DFT results

According to r²SCAN, Pb2NbTiO6 (space group P4/mmm) (uniaxially strained by +2% along [110]) has a density of states within about 0.2 eV of the Fermi energy of 0.239 states/eV per atom, a DOS spin polarization near EF of 25.17 % and a highest spin moment of any atom of 0.400 Bohr magnetons.